Computed values

GGA-PBEsol gives a Si_Al center (site 1 of 2) in In₃Ga₃Al₂As₈ (space group Cm) (1 of 6 replaced) (remark: doubtful) a substitutional energy of 1.49 eV.
LDA predicts that Fe₆Ga₂B (space group P6̄2m) has a N(E) within ~0.4 eV of E_F of 0.831 states/eV per atom, a spin polarization near E_F of -20.05 %, a highest spin moment of any atom of 2.115 μB, an E_MCA (positive: easy axis, negative: easy plane) of -0.103 meV atom⁻¹, a K_u of -1.566 MJ/m³ and an atomic orbital magnetic moment (most magnetic element) of 0.041 μB.
HSE gives Si substituting for B in CdB2GeO6 (space group R-3) (1 in 8) (remark: doubtful: it includes the strain energy of another functional's geometry) a substitutional energy of 2.63 eV.
LDA gives the (10-10) surface of Zr6CN2 (space group P-31m) (4.9 Å film) a N(E) within ~0.2 eV of E_F of 0.915 states/eV per atom.
HSE predicts that a V_Mo[0] center in W₂Mo (space group Cmmm) (24-site supercell) has a N(E) within ~0.4 eV of E_F of 0.397 states/eV per atom.
GGA-PBEsol gives a (0001) film of Hf2Se (about 12 Å thick, with Ti for the outermost Hf) a total magnetic moment per atom of 0.34 Bohr magnetons per atom.
SOGGA predicts that Ti₃Nb₃Pt₂ (space group R32) has a N(E) within ~0.4 eV of E_F of 0.739 states/eV per atom.
HSE predicts that the (110) surface of TaW4Ir5 (space group P4/mmm) (7.8 Å film) has a theoretical band gap E_g of 0.00 eV.
MACE-MPA-0 (machine-learned potential) predicts that Ge substituting for Ga (9-fold site) in MnGa5 (space group I4/mcm) (1 in 20) has a substitutional energy of 0.20 eV.
vdW-DF-cx predicts that the (001) surface of Ta2Nb2Mn (space group I4/mmm) (8.1 Å film) has a N(E) within ~0.2 eV of E_F of 1.453 states/eV per atom.
HSE12s gives LaRhGa₆ (space group P4/mmm) a N(E) within ~0.4 eV of E_F of 0.260 states/eV per atom.
N12 gives Li2FeCoO4 (space group Imm2) (remark: doubtful: so small a gap may close between the k-points) a theoretical band gap E_g of 0.09 eV.
MACE-MPA-0 (machine-learned potential) predicts that Ca₃Cu₄Ga₄ (space group I4̄3m) has a formation energy from the elements of -0.32 eV per atom.
vdW-DF2 gives a neutral Co vacancy in Mn2CoAl3 (space group P4/mmm) (24-atom cell) a N(E) within ~0.4 eV of E_F of 0.575 states/eV per atom, a spin polarization near E_F of -22.12 %, a total spin moment per cell of 17.94 μB and a highest spin moment of any atom of 2.311 μB.
vdW-DF-C09 gives a V_Al[0] center in AlAsSe₃ (space group C2/m) (pure-element reservoirs, 30-atom supercell) (remark: doubtful: it includes the strain energy of another functional's geometry) a defect formation energy of 3.24 eV.
r²SCAN gives a Pd_Au center (next to 7 Au and 3 In) in Au₇In₃ (space group P3̄c1) (1 of 42 replaced) (remark: doubtful) a substitutional energy of -0.62 eV.